Calculated properties

Cu3Ga4Se8 (P1) by r2SCAN+rVV10 => enthalpy of formation -0.55 eV/atom
ordered IrTe₁.₅Se₁.₅ (Fdd2) by r2SCAN+rVV10 => V/N 23.0 Å^3/atom